Computed values

r2SCAN predicts that monoclinic Au₄MgZr [C2/m] has a density of 13.73 g/cc, an energy above the convex hull of competing phases of 30 meV/atom, a cohesive energy of the solid of 4.10 eV per atom and a Fermi-level density of states of 0.35 per eV per atom.